Sr2TiRuO6 (No. 123), at 10 GPa by DFT-PBE (remark: doubtful) → density of states within about 0.2 eV of the Fermi level 0.328 states/eV per atom, spin polarisation near the Fermi level 20.64 %
TaVRu2 (No. 123), under biaxial strain of -1.5% in the (001) plane by DFT-r2SCAN → density of states within about 0.2 eV of the Fermi level 0.766 states/eV per atom, mean Fermi velocity 4.197 10⁵ m/s, mean in-plane stress, positive in tension -5.853 GPa
NbNiSi (No. 216), under biaxial strain of -0.75% in the (111) plane by LDA (VWN) → density of states within about 0.2 eV of the Fermi level 0.892 states/eV per atom, mean Fermi velocity 3.240 10⁵ m/s
δ-tungsten carbide, under biaxial strain of +3% in the (0001) plane by DFT-r2SCAN → density of states within about 0.2 eV of the Fermi level 0.156 states/eV per atom, mean Fermi velocity 5.176 10⁵ m/s, energy relative to the unstrained cell 49.19 meV/atom, mean in-plane stress, positive in tension 24.04 GPa
face-centered cubic gold by RPBE → density of states within about 0.2 eV of the Fermi level 0.297 states/eV per atom, mean Fermi velocity 13.19 10⁵ m/s, shear modulus (Hill average) 15.87 GPa, Young's modulus (Hill average) 45.61 GPa, elastic constant C11 134.0 GPa, elastic constant C12 114.8 GPa; vs measured: shear modulus 28 GPa (hard), Young's modulus 79 GPa (annealed), C11 186 GPa (fcc, single crystal, 298 K), C12 157 GPa (fcc, single crystal, 298 K)
CdZnSi (No. 187), at 8 GPa by DFT-PBEsol → density of states within about 0.2 eV of the Fermi level 0.336 states/eV per atom
RuCo3Si4 (No. 146), under biaxial strain of -0.75% in the (0001) plane by DFT-PBE → density of states within about 0.2 eV of the Fermi level 0.543 states/eV per atom, spin polarisation near the Fermi level -46.21 %, largest spin moment on one atom 0.292 μB, energy relative to the unstrained cell 1.530 meV/atom, mean in-plane stress, positive in tension -2.869 GPa
β′-AgZn (Pm-3m), -2% biaxial strain in the (001) plane by DFT-PBE → density of states within about 0.2 eV of the Fermi level 0.249 states/eV per atom, mean Fermi velocity 14.01 10⁵ m/s, mean in-plane stress, positive in tension -0.689 GPa
SnSb2Se2Te2 (No. 166), (0001) plane strained biaxially by +1.6%, remaining dimensions unchanged by DFT-PBEsol → density of states within about 0.2 eV of the Fermi level 0.232 states/eV per atom, energy relative to the unstrained cell 5.079 meV/atom, mean in-plane stress, positive in tension 1.805 GPa
B2 NiMn (No. 221) by RPBE → density of states within about 0.2 eV of the Fermi level 0.743 states/eV per atom, mean Fermi velocity 3.714 10⁵ m/s, spin polarisation near the Fermi level -51.97 %, largest spin moment on one atom 3.525 μB
Ta2Nb2TeSe7, sheet by DFT-PBEsol → density of states within about 0.2 eV of the Fermi level 0.636 states/eV per atom
TaZrTi2N4 (No. 12) by DFT-r2SCAN → density of states within about 0.2 eV of the Fermi level 0.401 states/eV per atom